First-principles data

compound & space group & method & result \\
\hline
rhombohedral In₂S₂Se & #166 & HSE06+D3 & lowest zone-center optical phonon frequency (negative if imaginary) -66.94 cm-1 \\
orthorhombic Al₄CS₄ & #36 & PBEsol & B_0 68 GPa \\
tetragonal RuBaAs & #129 & PET-OMat-S (machine-learned potential) & cell volume per atom 30 Å³/atom \\
rhombohedral Mn₂SrBa₂O₈ & #166 & r2SCAN+rVV10 & cell volume per atom 15 Å³/atom \\